- bare Ru(0001), (cyclopentadienyl)tris(dimethylamido)hafnium adsorbed on a full inhibitor layer of butyltrihydroxysilane (bound by Si(nBu)(OH)3 → SiC4H11O3* + ½ H2; 5.1 per nm²), 1.57 nm² cell: transition-state theory on optB88-vdW//r2SCAN+rVV10 (remark: not checked against measurements; with estimated vibrations) log10 of the molecular desorption rate constant in s⁻¹ at 150 °C 9.2, log10 of the molecular desorption rate constant in s⁻¹ at 250 °C 11.1, log10 of the molecular desorption rate constant in s⁻¹ at 350 °C 12.4
- H/Si0.5Ge0.5(100)-(2×1) (two H per dimer, one on each atom), MoO2Cl2 adsorbed, A = 1.22 nm² per cell: transition-state theory on HSE06-D3(BJ)//r2SCAN+rVV10 (remark: not checked against measurements; one random arrangement of the alloy) log10 of the molecular desorption rate constant in s⁻¹ at 150 °C 9.9, log10 of the molecular desorption rate constant in s⁻¹ at 250 °C 11.2, log10 of the molecular desorption rate constant in s⁻¹ at 350 °C 12.0, log10 of the molecular desorption rate constant in s⁻¹ at 450 °C 12.6
- bare W(110) surface, (tert-butylimido)tris(dimethylamido)tantalum adsorbed on a full inhibitor layer of butanethiol (bound by BuSH → C4H9S* + ½ H2; 6.1 per nm²), less one molecule per cell,, A = 1.48 nm² per cell: transition-state theory on optB88-vdW//r2SCAN+rVV10 (remark: not checked against measurements; the reference layer relaxed to a lower form; with estimated vibrations) log10 of the molecular desorption rate constant in s⁻¹ at 150 °C 9.5, log10 of the molecular desorption rate constant in s⁻¹ at 250 °C 11.5, log10 of the molecular desorption rate constant in s⁻¹ at 350 °C 12.8
- bare CoSi2(111), ending in a Si-Co-Si trilayer, HfCl4 adsorbed on a full inhibitor layer of butanethiol (bound by BuSH → C4H9S* + H*; 3.6 per nm²), 1.10 nm² cell: transition-state theory on optB88-vdW//r2SCAN+rVV10 (remark: not checked against measurements; with estimated vibrations) log10 of the molecular desorption rate constant in s⁻¹ at 150 °C 11.2, log10 of the molecular desorption rate constant in s⁻¹ at 250 °C 12.2, log10 of the molecular desorption rate constant in s⁻¹ at 350 °C 12.9
- a-SiO2 with a surface OH coverage of 4.1 per nm², tetrakis(dimethylamido)molybdenum adsorbed on a full inhibitor layer of bis(dimethylamino)dimethylsilane (bound by SiMe2(NMe2)2 + H* → SiC4H12N* + C2H7N; 2.1 per nm²), A = 1.45 nm² per cell: transition-state theory on r2SCAN+rVV10 (remark: not checked against measurements; one patch of a glass that a learned potential made; the slab has a lower form; with estimated vibrations) log10 of the molecular desorption rate constant in s⁻¹ at 150 °C 12.2
- AlN(0001), with NH2 on three in four of the top Al atoms and NH3 on the rest, carrying the product of Mo(cht)(CO)3 → Mo(cht)(CO)2* + CO, H2 adsorbed, A = 1.00 nm² per cell: transition-state theory on rev-vdW-DF2//r2SCAN+rVV10 (remark: not checked against measurements; the polar slab has an unscreened field) log10 of the molecular desorption rate constant in s⁻¹ at 150 °C 12.3, log10 of the molecular desorption rate constant in s⁻¹ at 250 °C 12.4, log10 of the molecular desorption rate constant in s⁻¹ at 350 °C 12.3, log10 of the molecular desorption rate constant in s⁻¹ at 450 °C 12.3
- amorphous Al2O3 with 7.2 OH per nm², MoCl5 adsorbed on a full inhibitor layer of (dimethylamino)dimethyl(3,3,3-trifluoropropyl)silane (bound by SiMe2(C2H4CF3)(NMe2) + H* → SiC5H10F3* + C2H7N; 1.8 per nm²), 1.11 nm² cell: transition-state theory on optB88-vdW//r2SCAN+rVV10 (remark: not checked against measurements; one patch of a glass that a learned potential made; the slab has a lower form; with estimated vibrations) log10 of the molecular desorption rate constant in s⁻¹ at 250 °C 11.3
- amorphous Ta2O5 with 4.7 OH per square nanometre, following O-H* + MoOCl4 → O-MoOCl3* + HCl, H2 adsorbed, A = 1.27 nm² per cell: transition-state theory on ωB97M-V//r2SCAN+rVV10 (remark: not checked against measurements; one patch of a glass that a learned potential made; the precursor's own reaction is doubtful; the slab has a lower form) log10 of the molecular desorption rate constant in s⁻¹ at 150 °C 12.9, log10 of the molecular desorption rate constant in s⁻¹ at 250 °C 12.9, log10 of the molecular desorption rate constant in s⁻¹ at 350 °C 12.9, log10 of the molecular desorption rate constant in s⁻¹ at 450 °C 12.9
- bare TiN(100), Si2Cl6 adsorbed on a full inhibitor layer of butanethiol (bound by BuSH → C4H9S* + ½ H2; 5.6 per nm²), 1.78 nm² cell: transition-state theory on optB88-vdW//r2SCAN+rVV10 (remark: not checked against measurements; the reference layer relaxed to a lower form; with estimated vibrations) log10 of the molecular desorption rate constant in s⁻¹ at 250 °C 13.0
- Cl/NH-terminated β-Si3N4(0001) (6.0 Cl nm⁻², 6.0 NH nm⁻²), HfCl4 adsorbed, A = 1.50 nm² per cell: transition-state theory on ωB97M-V//r2SCAN+rVV10 (remark: not checked against measurements) log10 of the molecular desorption rate constant in s⁻¹ at 150 °C 12.9
- (0001)-oriented wurtzite ZnO with a hydroxyl-terminated surface carrying 5.6 bridged OH groups/nm², MoO2Cl2 adsorbed on a full inhibitor layer of aniline (bound by aniline + OH* → C6H6N* + H2O; 4.9 per nm²), less one molecule per cell,, A = 1.44 nm² per cell: transition-state theory on HSE06-D3(BJ)//r2SCAN+rVV10 (remark: not checked against measurements; the polar slab has an unscreened field; with estimated vibrations) log10 of the molecular desorption rate constant in s⁻¹ at 250 °C 11.5, log10 of the molecular desorption rate constant in s⁻¹ at 400 °C 13.1
- Co native oxide surface model: wurtzite CoO(0001), 5.7 OH/nm², all bridging, tetrakis(dimethylamido)hafnium adsorbed on a full inhibitor layer of bis(dimethylamino)dimethylsilane (bound by SiMe2(NMe2)2 + H* → SiC4H12N* + C2H7N; 2.8 per nm²), A = 1.40 nm² per cell: transition-state theory on HSE06-D3(BJ)//r2SCAN+rVV10 (remark: not checked against measurements; with estimated vibrations) log10 of the molecular desorption rate constant in s⁻¹ at 150 °C 12.5
- a-HfO2 with a surface OH coverage of 6.7 per nm², HfCl4 adsorbed on a full inhibitor layer of isopropanol (bound by iPrOH + OH* → C3H7O* + H2O; 5.0 per nm²), A = 1.19 nm² per cell: transition-state theory on ωB97M-V//r2SCAN+rVV10 (remark: not checked against measurements; one patch of a glass that a learned potential made; with estimated vibrations) log10 of the molecular desorption rate constant in s⁻¹ at 150 °C 11.6, log10 of the molecular desorption rate constant in s⁻¹ at 250 °C 12.5
- (0001)-oriented 4H-SiC whose topmost Si atoms each carry one chemisorbed H, methoxo(methyl)bis(methylcyclopentadienyl)hafnium adsorbed, A = 0.98 nm² per cell: transition-state theory on HSE06-D3(BJ)//r2SCAN+rVV10 (remark: not checked against measurements; on the hexagonally stacked one of this polytype's two terraces) log10 of the molecular desorption rate constant in s⁻¹ at 150 °C 9.4, log10 of the molecular desorption rate constant in s⁻¹ at 250 °C 11.1, log10 of the molecular desorption rate constant in s⁻¹ at 350 °C 12.2, log10 of the molecular desorption rate constant in s⁻¹ at 450 °C 12.9
- a-MoO3 with 4.1 OH/nm² (Mo native oxide model), H2 adsorbed on a full inhibitor layer of acetic acid (bound by AcOH + OH* → C2H3O2* + H2O; 4.1 per nm²), A = 1.46 nm² per cell: transition-state theory on rev-vdW-DF2//r2SCAN+rVV10 (remark: r2SCAN+rVV10 missed its lab check on layers' densities and losses; one patch of a glass that a learned potential made; the reference surface relaxed to a lower form) log10 of the molecular desorption rate constant in s⁻¹ at 150 °C 12.9, log10 of the molecular desorption rate constant in s⁻¹ at 250 °C 12.9, log10 of the molecular desorption rate constant in s⁻¹ at 350 °C 12.8, log10 of the molecular desorption rate constant in s⁻¹ at 450 °C 12.8
- Si(100)-(2×1) with H-Si-Si-H surface dimers (one H per dimer atom), tetraisopropoxohafnium adsorbed, A = 2.36 nm² per cell: transition-state theory on HSE06-D3(BJ)//r2SCAN+rVV10 (remark: not checked against measurements) log10 of the molecular desorption rate constant in s⁻¹ at 150 °C 9.3, log10 of the molecular desorption rate constant in s⁻¹ at 250 °C 11.3, log10 of the molecular desorption rate constant in s⁻¹ at 350 °C 12.6
- amorphous WO3 with 4.1 OH per nm² (a model of tungsten's native oxide), MoO2Cl2 adsorbed on a full inhibitor layer of 3-hexyne (bound by hexyne + H* → C6H11*; 2.7 per nm²), 1.46 nm² cell: transition-state theory on HSE06-D3(BJ)//r2SCAN+rVV10 (remark: not checked against measurements; one patch of a glass that a learned potential made; with estimated vibrations) log10 of the molecular desorption rate constant in s⁻¹ at 250 °C 11.5, log10 of the molecular desorption rate constant in s⁻¹ at 400 °C 12.6
- bare Cu(111), H2 adsorbed on a full inhibitor layer of 1,3-dimethylimidazol-2-ylidene (bound by IMe → C5H7N2* + ½ H2; 3.4 per nm²), 1.48 nm² cell: transition-state theory on optB88-vdW//r2SCAN+rVV10 (remark: r2SCAN+rVV10 missed its lab check on layers' densities and losses) log10 of the molecular desorption rate constant in s⁻¹ at 150 °C 12.3, log10 of the molecular desorption rate constant in s⁻¹ at 250 °C 12.3, log10 of the molecular desorption rate constant in s⁻¹ at 350 °C 12.3, log10 of the molecular desorption rate constant in s⁻¹ at 450 °C 12.2